First-principles data

When ordered AgGe2As1.5P1.5 (space group P1, no. 1) is calculated with DFT (LDA) (remark: doubtful: it includes the strain energy of another functional's geometry), the E_f is 0.05 eV atom⁻¹.